Relaxed structures from a DFT study of Si on B's site at the perfect screw dislocation in BN (F-43m)

They can include metastable forms and reference structures, such as a clean host or a free molecule. Learned potentials proposed many of the starting structures, and made any amorphous part.

The defect in the dipole's cell (B287N288Si, charge -1), relaxed in r2SCAN:
576
Lattice="13.5706 -12.5353 1.2763 13.1723 12.5353 -1.2763 0 0 10.2107" pbc="T T T"
N 7.888 5.989 -0.605
B 9.383 6.493 -0.476
N 10.881 3.882 -0.352
N 16.787 6.03 -0.356
B 18.265 6.562 -0.43
N 9.389 8.031 -0.449
N 15.319 3.928 -0.274
B 12.358 4.416 -0.31
B 16.791 4.467 -0.329
N 12.352 5.978 -0.333
B 13.825 6.517 -0.308
N 13.82 8.08 -0.282
B 10.861 8.57 -0.335
B 15.287 8.62 -0.276
N 13.872 1.82 -0.158
B 15.332 2.362 -0.194
N 10.865 10.123 -0.245
N 15.27 10.187 -0.197
B 12.313 10.674 -0.165
B 9.505 0.194 0.008
B 25.103 0.217 0.011
B 2.742 0.284 0.025
B 13.908 0.251 -0.022
N 8.151 -0.384 0.244
B 7.048 0.389 0.244
N 2.708 1.851 0.169
N 11.044 -2.4 0.251
B 4.158 2.398 0.251
N 4.16 3.952 0.339
N 9.575 -4.479 0.456
B 19.954 -3.894 0.501
N 19.955 -2.338 0.457
B 8.083 -1.857 0.481
N 7.13 1.865 0.506
B 22.04 2.391 0.516
N 22.032 3.938 0.523
B 5.638 4.476 0.456
Si 20.447 0.385 0.611
B 7.134 6.533 0.601
B 6.576 -3.895 0.768
N 6.573 -2.332 0.815
B 21.524 -1.9 0.804
N 20.521 2.068 0.822
B 8.65 2.331 0.792
N 8.642 3.89 0.764
B 19.008 4.495 0.826
N 10.129 5.962 0.848
N 19.01 6.044 0.803
N 5.088 -4.413 0.867
N 17.533 3.955 0.936
B 10.133 4.407 0.866
B 11.608 6.494 0.923
B 16.043 6.543 0.943
B 17.539 2.391 1.02
N 13.105 3.902 0.998
B 14.576 4.441 0.993
N 14.569 6.005 0.967
N 11.607 8.051 0.953
N 16.036 8.108 0.967
B 13.074 8.593 1.007
B 3.553 -1.806 1.085
N 21.672 -0.485 1.124
N 11.66 1.795 1.078
N 16.077 1.848 1.105
B 13.121 2.336 1.078
N 13.064 10.156 1.088
B 14.514 10.703 1.124
B 16.096 0.279 1.247
N 10.287 -0.32 1.341
N 14.657 -0.266 1.296
N 18.977 -0.251 1.288
N 25.864 -0.295 1.251
N 3.5 -0.234 1.254
B 11.714 0.223 1.264
B 22.945 0.159 1.3
B 0.551 0.252 1.296
B 4.922 0.324 1.333
B 14.701 -1.834 1.427
N 11.865 -10.739 1.48
B 13.317 -10.198 1.477
B 13.263 -3.938 1.548
N 13.246 -2.376 1.466
N 17.674 -2.345 1.538
B 10.297 -1.878 1.525
N 4.906 1.879 1.525
N 13.302 -8.63 1.557
B 14.768 -8.092 1.56
N 14.762 -6.53 1.586
B 11.801 -6.03 1.634
B 16.235 -5.994 1.608
N 11.796 -4.472 1.604
N 16.225 -4.435 1.583
B 17.703 -3.903 1.621
B 19.142 -1.807 1.56
N 22.812 1.785 1.62
B 10.335 -8.107 1.694
N 10.327 -6.55 1.712
N 8.836 -2.416 1.702
B 6.366 2.411 1.707
N 19.213 -6.511 1.754
B 8.829 -3.946 1.776
N 6.388 3.944 1.781
N 20.709 -4.454 1.871
B 21.256 4.46 1.892
N 7.889 5.988 1.949
B 7.33 -5.989 1.955
N 7.33 -4.435 1.961
B 7.887 4.437 1.952
B 22.217 -3.974 2.066
N 22.237 -2.464 2.148
B 19.757 2.45 2.134
N 19.749 3.987 2.073
B 9.383 6.491 2.08
B 18.265 6.562 2.126
N 9.388 8.031 2.107
B 4.338 -3.894 2.202
N 9.427 1.777 2.227
N 10.882 3.881 2.201
B 12.358 4.416 2.243
B 16.791 4.467 2.225
N 12.352 5.977 2.22
N 16.787 6.03 2.198
B 13.826 6.516 2.245
B 10.863 8.568 2.22
N 4.32 -2.324 2.282
B 23.691 -1.897 2.317
B 5.787 -1.792 2.251
N 18.284 1.881 2.3
B 10.897 2.314 2.28
N 15.319 3.929 2.279
N 13.82 8.079 2.271
B 15.288 8.62 2.277
N 10.865 10.121 2.31
N 13.873 1.821 2.395
B 15.333 2.363 2.36
N 15.271 10.187 2.356
B 12.314 10.672 2.39
N 1.307 -0.264 2.533
N 23.708 -0.33 2.515
N 5.697 -0.204 2.533
B 13.91 0.251 2.533
B 18.282 0.313 2.487
N 12.469 -0.292 2.581
N 16.849 -0.238 2.572
B 9.505 0.194 2.561
B 25.111 0.218 2.579
B 2.743 0.284 2.578
N 14.078 -10.713 2.711
B 15.528 -10.169 2.745
N 15.456 -2.352 2.746
B 12.498 -1.858 2.72
B 16.917 -1.811 2.737
N 2.709 1.851 2.722
B 11.1 -10.22 2.836
N 15.517 -8.605 2.826
N 14.009 -4.453 2.835
B 15.479 -3.916 2.826
N 11.044 -2.399 2.804
N 8.151 -0.384 2.797
B 7.048 0.389 2.796
B 4.158 2.399 2.804
N 11.083 -8.643 2.912
B 12.553 -8.115 2.867
B 16.984 -8.066 2.879
N 12.546 -6.55 2.889
N 16.983 -6.509 2.907
B 14.017 -6.016 2.862
B 11.05 -3.955 2.892
N 4.16 3.952 2.892
B 9.576 -6.027 3.035
B 18.465 -5.981 2.981
N 9.575 -4.479 3.01
N 18.459 -4.425 2.959
N 19.948 -2.345 3.008
B 8.083 -1.857 3.034
B 22.027 2.328 3.047
B 5.638 4.476 3.009
B 19.952 -3.901 3.057
N 7.13 1.865 3.059
N 22.013 3.9 3.074
N 8.084 -6.524 3.166
B 7.135 6.533 3.154
B 6.575 -3.895 3.322
B 21.465 -1.866 3.343
N 20.507 1.871 3.333
B 8.65 2.331 3.345
N 8.643 3.89 3.317
N 5.088 -4.413 3.421
N 6.572 -2.332 3.369
B 10.133 4.406 3.419
B 19.009 4.489 3.38
N 10.129 5.961 3.4
N 19.01 6.042 3.359
N 17.531 3.955 3.491
B 14.575 4.441 3.546
N 14.569 6.005 3.52
B 11.608 6.494 3.476
B 16.043 6.542 3.497
N 11.608 8.05 3.505
N 16.036 8.107 3.52
B 3.553 -1.806 3.638
N 21.53 -0.389 3.584
B 20.424 0.386 3.573
N 11.66 1.795 3.631
B 13.12 2.336 3.631
B 17.537 2.394 3.574
N 13.104 3.902 3.551
B 13.074 8.593 3.559
N 13.064 10.156 3.64
N 16.078 1.849 3.658
B 14.515 10.702 3.677
N 14.661 -0.265 3.848
N 25.864 -0.296 3.809
N 3.5 -0.234 3.807
N 19.066 -0.211 3.829
B 11.713 0.222 3.816
B 22.885 0.188 3.83
B 16.106 0.279 3.801
N 10.287 -0.32 3.894
B 0.552 0.252 3.853
B 4.922 0.324 3.886
N 11.871 -10.739 4.035
B 13.321 -10.198 4.031
N 13.247 -2.376 4.019
B 14.703 -1.833 3.98
N 13.304 -8.63 4.111
B 14.769 -8.091 4.114
N 14.763 -6.529 4.139
N 16.229 -4.43 4.136
B 13.263 -3.939 4.1
N 17.686 -2.331 4.091
B 10.296 -1.879 4.078
B 19.162 -1.796 4.119
N 4.906 1.879 4.078
B 10.328 -8.124 4.247
B 11.799 -6.035 4.187
B 16.237 -5.992 4.161
N 11.794 -4.475 4.157
B 17.709 -3.898 4.175
N 22.805 1.776 4.164
N 10.321 -6.561 4.265
N 19.213 -6.511 4.307
B 8.828 -3.948 4.329
N 8.835 -2.417 4.255
B 6.366 2.411 4.26
N 6.389 3.944 4.334
N 20.707 -4.451 4.422
B 21.255 4.438 4.439
B 7.329 -5.992 4.51
N 7.33 -4.437 4.514
B 7.887 4.438 4.504
N 7.888 5.989 4.5
B 22.208 -3.957 4.61
N 19.759 3.95 4.607
B 9.381 6.494 4.628
N 22.216 -2.427 4.681
B 19.744 2.405 4.682
B 18.265 6.56 4.677
N 9.385 8.038 4.65
B 4.338 -3.894 4.756
N 4.32 -2.324 4.835
B 5.787 -1.792 4.803
N 9.427 1.777 4.78
B 10.897 2.314 4.833
N 10.881 3.881 4.753
N 15.318 3.929 4.832
B 12.357 4.416 4.796
B 16.789 4.467 4.779
N 12.352 5.978 4.773
N 16.786 6.029 4.751
B 13.825 6.516 4.797
N 13.82 8.079 4.823
B 10.86 8.572 4.768
B 15.287 8.62 4.83
B 23.677 -1.885 4.862
N 13.872 1.821 4.947
N 18.28 1.875 4.854
B 15.331 2.363 4.912
N 10.86 10.125 4.855
N 15.271 10.187 4.908
B 12.309 10.673 4.939
N 23.667 -0.328 5.048
B 18.298 0.313 5.042
N 1.307 -0.265 5.086
N 12.468 -0.293 5.132
N 5.697 -0.204 5.086
N 16.861 -0.239 5.117
B 9.504 0.194 5.114
B 25.091 0.219 5.125
B 2.743 0.284 5.131
B 13.909 0.251 5.084
N 14.078 -10.713 5.265
B 15.528 -10.169 5.298
N 15.458 -2.351 5.297
B 12.497 -1.859 5.272
B 16.92 -1.809 5.289
N 8.15 -0.385 5.35
B 7.047 0.389 5.349
N 2.709 1.851 5.275
B 11.095 -10.224 5.387
N 15.517 -8.605 5.38
B 12.55 -8.117 5.42
B 16.984 -8.066 5.432
N 12.544 -6.552 5.442
B 14.017 -6.016 5.415
N 14.009 -4.454 5.387
B 11.048 -3.958 5.445
B 15.48 -3.915 5.379
N 11.043 -2.401 5.356
B 4.158 2.398 5.357
N 4.16 3.952 5.445
N 11.078 -8.649 5.464
N 16.983 -6.509 5.46
B 18.464 -5.981 5.534
N 18.459 -4.424 5.511
B 9.572 -6.035 5.588
N 9.573 -4.484 5.562
B 19.951 -3.901 5.61
N 19.945 -2.344 5.556
B 8.082 -1.858 5.587
N 7.13 1.865 5.611
B 22.016 2.323 5.609
N 22.01 3.893 5.628
B 5.638 4.476 5.561
N 8.082 -6.537 5.716
B 7.134 6.534 5.706
B 6.575 -3.896 5.874
N 6.572 -2.333 5.921
B 21.462 -1.863 5.902
N 20.502 1.863 5.89
B 8.65 2.331 5.897
N 8.642 3.891 5.869
B 19.01 4.477 5.928
N 19.011 6.034 5.904
N 5.088 -4.414 5.974
N 17.531 3.952 6.041
B 10.133 4.408 5.971
N 10.128 5.963 5.951
B 11.607 6.495 6.027
B 16.042 6.543 6.049
N 21.52 -0.393 6.149
B 17.535 2.389 6.131
N 13.104 3.902 6.104
B 14.574 4.441 6.098
N 14.569 6.005 6.073
N 11.606 8.052 6.055
N 16.036 8.108 6.072
B 13.073 8.594 6.111
B 3.553 -1.806 6.19
B 20.415 0.382 6.16
N 11.659 1.795 6.183
N 16.074 1.848 6.208
B 13.12 2.336 6.183
N 13.063 10.156 6.19
B 14.514 10.702 6.228
B 16.101 0.278 6.348
N 10.286 -0.32 6.446
N 14.656 -0.266 6.394
N 25.855 -0.296 6.354
N 3.5 -0.234 6.36
N 19.058 -0.215 6.377
B 11.713 0.222 6.368
B 22.872 0.187 6.395
B 0.547 0.251 6.402
B 4.922 0.324 6.439
B 14.699 -1.834 6.529
N 11.863 -10.742 6.586
B 13.316 -10.2 6.584
N 13.245 -2.377 6.57
N 17.681 -2.331 6.642
B 10.295 -1.88 6.63
N 4.907 1.879 6.63
N 13.3 -8.632 6.663
B 14.767 -8.093 6.666
N 14.762 -6.53 6.691
B 11.797 -6.038 6.74
B 16.236 -5.993 6.714
N 11.793 -4.477 6.71
N 16.227 -4.432 6.688
B 13.261 -3.94 6.652
B 17.706 -3.898 6.728
B 19.159 -1.797 6.671
N 22.8 1.77 6.719
B 10.324 -8.128 6.801
N 10.319 -6.564 6.817
N 8.835 -2.418 6.807
B 6.366 2.411 6.813
N 19.212 -6.511 6.859
B 8.827 -3.95 6.881
N 6.389 3.945 6.887
N 20.705 -4.453 6.972
B 21.25 4.439 6.992
B 7.328 -5.998 7.059
N 7.33 -4.44 7.065
B 7.887 4.439 7.057
N 7.888 5.99 7.052
B 22.209 -3.959 7.157
N 22.22 -2.443 7.221
B 19.74 2.406 7.242
N 19.753 3.957 7.154
B 9.382 6.495 7.18
B 18.265 6.561 7.226
N 9.387 8.035 7.202
B 4.338 -3.894 7.307
N 9.427 1.777 7.333
N 10.881 3.882 7.305
B 12.357 4.416 7.348
B 16.789 4.466 7.33
N 12.352 5.979 7.325
N 16.786 6.029 7.302
B 13.825 6.517 7.35
B 10.86 8.572 7.32
N 4.32 -2.324 7.387
B 23.676 -1.887 7.41
B 5.787 -1.792 7.356
N 18.272 1.871 7.404
B 10.896 2.314 7.385
N 15.318 3.929 7.384
N 13.819 8.08 7.376
B 15.287 8.62 7.382
N 10.864 10.124 7.406
N 13.871 1.82 7.499
B 15.33 2.363 7.464
N 15.27 10.187 7.461
B 12.311 10.673 7.49
N 1.306 -0.265 7.635
N 23.676 -0.334 7.596
N 5.697 -0.204 7.639
B 13.906 0.25 7.634
B 18.282 0.291 7.588
N 12.466 -0.293 7.684
N 16.833 -0.24 7.656
B 9.504 0.194 7.666
B 25.09 0.216 7.675
B 2.742 0.284 7.683
N 14.074 -10.715 7.817
N 15.449 -2.354 7.848
B 12.496 -1.859 7.823
B 16.904 -1.811 7.834
N 2.708 1.851 7.827
B 11.086 -10.227 7.942
B 15.526 -10.17 7.851
N 15.515 -8.606 7.932
N 14.006 -4.456 7.94
B 15.476 -3.918 7.931
N 11.043 -2.401 7.909
N 8.151 -0.385 7.902
B 7.048 0.389 7.902
B 4.158 2.398 7.909
N 11.074 -8.651 8.018
B 12.547 -8.119 7.973
B 16.983 -8.066 7.985
N 12.542 -6.554 7.994
N 16.981 -6.51 8.012
B 14.015 -6.018 7.967
B 11.048 -3.958 7.997
N 4.159 3.952 7.997
B 9.571 -6.034 8.14
B 18.463 -5.981 8.087
N 9.573 -4.483 8.114
N 18.456 -4.426 8.063
N 19.936 -2.347 8.095
B 8.083 -1.858 8.139
B 5.638 4.477 8.114
B 19.949 -3.899 8.159
N 7.13 1.865 8.164
B 21.986 2.328 8.177
N 22.009 3.904 8.183
N 8.082 -6.535 8.267
B 7.134 6.536 8.258
B 6.575 -3.896 8.425
B 21.461 -1.846 8.422
N 20.485 1.904 8.444
B 8.65 2.331 8.45
N 8.642 3.891 8.422
N 5.088 -4.413 8.524
N 6.572 -2.333 8.473
B 10.133 4.408 8.524
B 19.008 4.493 8.475
N 10.128 5.963 8.504
N 19.01 6.043 8.454
N 21.54 -0.421 8.635
N 17.531 3.954 8.593
N 14.569 6.005 8.625
B 11.607 6.496 8.58
B 16.043 6.543 8.601
N 11.606 8.052 8.609
N 16.036 8.108 8.625
B 3.553 -1.806 8.743
N 11.66 1.795 8.736
B 13.12 2.336 8.736
B 17.537 2.39 8.677
N 13.104 3.902 8.656
B 14.575 4.441 8.651
B 13.073 8.594 8.664
N 13.063 10.157 8.744
N 16.073 1.848 8.761
B 14.514 10.703 8.781
N 14.651 -0.267 8.947
N 18.96 -0.254 8.876
N 25.862 -0.296 8.904
N 3.5 -0.234 8.912
B 11.713 0.222 8.92
B 22.852 0.157 8.941
B 16.089 0.278 8.893
B 20.376 0.382 8.945
N 10.287 -0.32 8.999
B 0.55 0.251 8.952
B 4.922 0.324 8.991
N 11.858 -10.743 9.14
B 13.313 -10.201 9.137
N 13.244 -2.377 9.123
B 14.697 -1.835 9.082
N 13.299 -8.633 9.215
B 14.766 -8.094 9.219
N 14.76 -6.532 9.244
N 16.224 -4.436 9.241
B 13.26 -3.941 9.205
N 17.664 -2.345 9.192
B 10.296 -1.879 9.182
B 19.116 -1.79 9.175
N 4.906 1.879 9.183
B 11.797 -6.036 9.292
B 16.234 -5.995 9.266
N 11.793 -4.476 9.262
B 17.701 -3.904 9.279
N 22.786 1.781 9.284
B 10.322 -8.126 9.353
N 10.319 -6.561 9.37
N 19.213 -6.511 9.412
B 8.828 -3.948 9.433
N 8.835 -2.417 9.359
B 6.366 2.411 9.365
N 6.388 3.944 9.439
N 20.707 -4.45 9.525
B 21.258 4.461 9.541
B 7.329 -5.992 9.61
N 7.33 -4.437 9.617
B 7.887 4.438 9.609
B 22.215 -3.962 9.71
N 19.75 3.995 9.705
N 22.238 -2.454 9.784
B 19.761 2.468 9.763
B 4.338 -3.894 9.859
N 4.32 -2.324 9.94
B 5.787 -1.792 9.908
N 9.427 1.777 9.885
B 10.897 2.314 9.938
B 23.686 -1.89 9.963
N 18.279 1.876 9.956
N 23.702 -0.329 10.15
B 18.232 0.291 10.103
N 1.307 -0.264 10.188
N 12.468 -0.292 10.238
N 5.697 -0.204 10.191
N 16.819 -0.243 10.217
N 14.076 -10.714 10.369
B 15.527 -10.169 10.403
N 15.449 -2.356 10.403
B 12.497 -1.858 10.377
B 16.904 -1.817 10.391
B 11.082 -10.227 10.495
N 15.516 -8.606 10.484
B 12.548 -8.118 10.524
B 16.984 -8.066 10.537
N 12.543 -6.552 10.547
B 14.015 -6.018 10.52
N 14.007 -4.455 10.493
B 11.049 -3.955 10.55
B 15.475 -3.92 10.484
N 11.077 -8.647 10.57
N 16.982 -6.51 10.565
B 18.465 -5.98 10.639
N 18.459 -4.424 10.616
B 9.575 -6.027 10.692
N 8.085 -6.523 10.82
